Computed values

rocksalt ScSb [Fm-3m, no. 225], +0.5% isotropic strain within the (110) plane; DFT-PBEsol; crystallographic density Dx 5.631 g cm⁻³; ⟨dNN⟩ 2.903 Å; d_min(Sc–first shell) 2.903 Å; distance from scandium to the furthest atom in its first coordination sphere 2.916 Å; relative change in the (110) interplanar spacing -0.396 %
bcc Li, -3% isotropic strain within the (001) plane; DFT-PBEsol; crystallographic density Dx 0.571 g cm⁻³; ⟨dNN⟩ 2.976 Å; d_min(Li–first shell) 2.976 Å; distance from lithium to the furthest atom in its first coordination sphere 2.976 Å; relative change in the (001) interplanar spacing 5.923 %; vs experiment: unstrained Li (Im-3m): density = 0.534 g/cm³ (specific gravity)
CaCS3 [R-3c, no. 167]; DFT-PBEsol; crystallographic density Dx 2.218 g cm⁻³; ⟨dNN⟩ 1.928 Å; lattice parameter a 6.146 Å; lattice parameter c 20.36 Å; d_avg (S site to first-shell neighbours) 1.707 Å
2H-AgGaO2; DFT-PBEsol; crystallographic density Dx 7.284 g cm⁻³; ⟨dNN⟩ 2.019 Å; lattice parameter a 2.987 Å; lattice parameter c 12.37 Å; mean distance d_avg of the 2 nearest atoms from the Ag site 2.084 Å
3C-SiC [F-43m, no. 216], -2.4% isotropic strain within the (001) plane; DFT-PBEsol; crystallographic density Dx 3.328 g cm⁻³; ⟨dNN⟩ 1.867 Å; d_min(C–first shell) 1.867 Å; distance from carbon to the furthest atom in its first coordination sphere 1.867 Å; relative change in the (001) interplanar spacing 1.644 %; vs experiment: unstrained SiC (3C, F-43m): density = 3.2 g/cm³ (300 K)
body-centered cubic V, -1% isotropic strain within the (001) plane; DFT-PBEsol; crystallographic density Dx 6.585 g cm⁻³; ⟨dNN⟩ 2.556 Å; d_min(V–first shell) 2.556 Å; distance from vanadium to the furthest atom in its first coordination sphere 2.556 Å; relative change in the (001) interplanar spacing 1.147 %; vs experiment: unstrained V (bcc, Im-3m): density = 6.09 g/cm³ (293 K)
NbMo2CN2 [P-6m2]; DFT-PBEsol; crystallographic density Dx 8.804 g cm⁻³; ⟨dNN⟩ 2.178 Å; lattice parameter a 2.894 Å; lattice parameter c 8.447 Å; mean distance d_avg of the 6 nearest atoms from the Mo site 2.173 Å
rock-salt ScS [Fm-3m], +2.4% uniaxial strain along [001]; DFT-PBEsol; crystallographic density Dx 3.683 g cm⁻³; ⟨dNN⟩ 2.567 Å; d_min(Sc–first shell) 2.567 Å; distance from scandium to the furthest atom in its first coordination sphere 2.635 Å; mean transverse strain ε_trans -0.265 %; vs experiment: unstrained ScS (Fm-3m): density = 3.59 g/cm³ (pycnometry)